| crystal | space group | system | method | remark | result |
|---|---|---|---|---|---|
| ferroelectric LiNbO3 | #161 | Ce substitutional on Li (CeLi) | HSE06 | less sure for a partly filled d or f shell; the host's gap is unsure; not checked against measurements | (+3/+2) CTL above the VBM 2.95 eV; (+3/+2) CTL below the CBM 2.28 eV; (+2/+1) CTL above the VBM 4.44 eV; (+2/+1) CTL below the CBM 0.79 eV |
| koutekite (Cu5As2) | - | crystal structure from r2SCAN, cell edges c, a, b in order of increasing length | LAK + Boltzmann transport with a constant mean free path | not checked against measurements | transverse orbital magnetoresistance ratio averaged over three axes for field times mean free path of 100 T nm 2.6 %; transverse orbital magnetoresistance ratio averaged over three axes for field times mean free path of 1000 T nm 64 %; three-axis-averaged longitudinal orbital magnetoresistance at Bλ = 100 T·nm 1.9 %; three-axis-averaged longitudinal orbital magnetoresistance at Bλ = 1000 T·nm 38 % |
| the aqueous equilibrium [Cu(C2H3O2)(H2O)] + C2H3O2⁻ ⇌ [Cu(C2H3O2)2]⁻ + H2O | - | ligand, in any protonation state: acetate | r²SCAN-D4/SMD//B3LYP-D4 with no outer waters | the same calculation in ωB97M-V/SMD missed its lab check; the method's mean absolute error on like measurements is 8.8 log units | base-10 logarithm of the binding constant K at 25 °C 6.5 |
| WC | #187 | solute Na atoms, element-rich limits at μi = μi(pure element) or where a vacancy formation energy reaches zero, other compounds neglected | r2SCAN | not checked against measurements | activation energy for interstitial diffusion at equilibrium under W-rich conditions, referenced to the most stable site 6.85 eV; activation energy for interstitial diffusion at equilibrium under C-rich conditions, referenced to the most stable site 7.32 eV |
| isolated system of one neutral titanium atom and one neutral gold atom | - | most stable electronic state found within the spin-unrestricted approach | scalar-relativistic r²SCAN | - | expectation value of the total spin-squared operator S² at r = 0.3 Å 3.76; expectation value of the total spin-squared operator S² at r = 0.35 Å 3.76; expectation value of the total spin-squared operator S² at r = 0.4 Å 0.76; expectation value of the total spin-squared operator S² at r = 0.45 Å 0.75; expectation value of the total spin-squared operator S² at r = 0.5 Å 3.76; expectation value of the total spin-squared operator S² at r = 0.6 Å 8.75 |
| slab model of the monoclinic HfO2 (001) surface (P21/c, free-standing, 8 cation layers) | - | bare slab, in-plane cell relaxed, areas from the unrelaxed cell | one-shot HSE06 on r²SCAN+rVV10 orbitals and geometries | not checked against measurements | γ_surf (mean of both faces) 1.46 J/m2; ΔE_tot w.r.t. the bulk P21/c phase 300.4 meV per cation |
| wurtzite-type AlN with lutetium substituted on 8.33% of the cation sites | - | ε = +2% (biaxial), (0001) film, Al44Lu4N48 SQS supercell, collective wurtzite-to-wurtzite inversion via the layered-hexagonal geometry | PBEsol | the same calculation in r2SCAN+rVV10 missed its lab check; real films switch at far lower fields | homogeneous-switching coercive field from the path's steepest slope, forward 23.5 MV/cm; intrinsic coercive field from the maximum slope of the switching path, backward 23.5 MV/cm |
| Cu-substituted Rh(100) (one host atom replaced in the top layer) | - | - | r²SCAN+rVV10 on rescaled rev-vdW-DF2 geometries | the same calculation in rev-vdW-DF2 missed its lab check on pure metals | Cu-for-Rh substitution energy vs. solid copper and rhodium -0.14 eV; segregation energy ΔE_seg referenced to a like site 3.7 Å beneath the surface (negative values favour this site) -0.54 eV |
| the gas-phase reaction InCl2(NHiPr) → InHCl2 + HN=CMe2 | - | - | transition-state theory on ωB97M-V//PBE0-D3(BJ) | not checked against measurements | log10[k∞(200 °C)/s⁻¹] -2.1; log10[k∞(300 °C)/s⁻¹] 0.5; log10[k∞(400 °C)/s⁻¹] 2.4 |
| amorphous Ga2O3 | - | O atom (bonded to 3 Ga; 3.55 Å from the defect) at an O vacancy (charge 0; the missing O was bonded to 3 Ga; nearest metals Ga at 1.6 Å, Ga at 1.6 Å, Ga at 1.9 Å, Ga at 3.4 Å and Ga at 3.5 Å) | HSE06 on r²SCAN geometries | such values missed their lab check; a learned potential made the glass | C_Q (e²qQ/h) of ¹⁷O 5.58 MHz |
| isolated system of one neutral zirconium atom and one neutral xenon atom | - | lowest-energy electronic solution found, interaction potential in units of the bare nucleus–nucleus Coulomb energy | scalar-relativistic r²SCAN | not checked against measurements | screening function at an interatomic distance of 0.35 Å 0.0943; screening function at an interatomic distance of 0.4 Å 0.0740; screening function at an interatomic distance of 0.45 Å 0.0597; screening function at an interatomic distance of 0.5 Å 0.0494; screening function at an interatomic distance of 0.6 Å 0.0343; screening function at an interatomic distance of 0.7 Å 0.0235 |
| Bi atom adsorbed on the surface of a freestanding 1T-SnSe2 monolayer | - | - | r²SCAN+rVV10 + SOC | such values missed their lab check | (+2/+1) CTL above the VBM -0.21 eV; (+2/+1) CTL below the CBM 1.29 eV; defect level ε(+2/+1) with respect to the vacuum level -6.50 eV |
| Sc-doped polar orthorhombic ZrO2 (Pca2₁) with Sc on 6.25% of cation sites and charge-compensating vacancies on 1.56% of O sites | - | Zr30Sc2O63 SQS supercell, one configuration, matched to the polar phase's (001) plane at +3% biaxial strain, own lowest-energy orientation | r²SCAN+rVV10 | - | average Bader charge per Sc atom 2.12 e; average Bader charge per Zr atom 2.69 e; average Bader charge per O atom -1.35 e |
| wurtzite-type GaN with lanthanum substituted on 8.33% of the cation sites | - | (0001) film, 0% biaxial strain, one Ga44La4N48 SQS | HSE06 on r²SCAN+rVV10 geometries | this method missed its lab check | calculated energy band gap (counting any defect levels) 2.80 eV |
| gas-phase dissociation Ir(C5Me5)(CO) → Ir(CO) + C5Me5 | - | - | r²SCAN-D4//ωB97X-D3(BJ) | not checked against measurements; a ground state's spin is unsure | 0 K bond dissociation energy 3.32 eV |
| amorphous InGaZnO4 | - | H atom (neighbours Ga at 1.68 Å (which has 4 O), In at 2.07 Å (5 O); nearest O at 2.48 and 2.50 Å) at an O vacancy holding two H (charge +2; as one H on metal and a hydroxyl; the missing O was bonded to 2 In, 1 Ga and 1 Zn; nearest metals Ga at 2.0 Å, In at 2.2 Å, Zn at 2.5 Å, In at 2.5 Å and Zn at 3.2 Å) | HSE06 on r²SCAN geometries | such values missed their lab check, which had only other elements; a learned potential made the glass | quadrupolar coupling C_Q(²H) 0.047 MHz; EFG tensor asymmetry 0.62 |